Crystal  Space group  System  Functional  Remark  Result
CdZnBr4  C2/m  freestanding sheet, 1 layer  PBE+D3(BJ)  -  theoretical smallest direct gap 3.358 eV
SnPtS4  C2/m  -  PBE+D3(BJ)  -  a 22.11 Å; length of lattice vector b 3.625 Å; c-axis length 6.258 Å; mass density 6.094 g cm⁻³; mean NN distance 2.428 Å; cell angle beta (conventional cell) 106.2 deg
Hf2N2O  I4/mmm  neutral vacancy on the N sublattice (V_N), 25-atom cell, from the pure elements  MACE-MPA-0 (machine-learned potential)  -  formation energy 4.3 eV
TiVO4  Pc  -  PBEsol  -  a 5.413 Å; length of lattice vector b 4.558 Å; c-axis length 5.394 Å; mass density 4.488 g cm⁻³; mean NN distance 1.847 Å; cell angle beta (conventional cell) 115.1 deg
CuZnS2  P3m1  (11-20) surface plane, 9.4 Å film  PBE  -  N(E) within ~0.2 eV of EF 0.551 states/eV per atom
FeB-type TiSi  Pnma  neutral Si vacancy, 32-atom cell, Ti-rich  PBE  doubtful: it includes the strain energy of another functional's geometry  formation energy 1.1 eV
Ge2BiSbS5  Cm  -  vdW-DF-cx  doubtful: it includes the strain energy of another functional's geometry  energy relative to the composition-weighted average of Ge2Sb2S5 and Ge2Bi2S5 in their Cm forms 4.256 meV atom⁻¹
antimony telluride  R-3m  neutral vacancy on the Sb sublattice (V_Sb), 35-atom cell  rev-vdW-DF2  -  theoretical HOMO-LUMO gap 0.000 eV